Simulation summary

Formula; Symmetry; System; Functional; Thermoelectric power for 10²⁰ electrons/cm³ at 600 K assuming a relaxation time inversely proportional to the density of states [μV K⁻¹]; Seebeck coefficient at 600 K and a hole concentration of 10²⁰ cm⁻³ (scattering rate proportional to the DOS) [μV K⁻¹]
CuZn2AlTe4; I-42m; temperature: 600, bands: hse06, doping: 20; Boltzmann transport with scattering in proportion to the density of states (r²SCAN's bands fitted to HSE06's, with spin-orbit coupling); -1; 117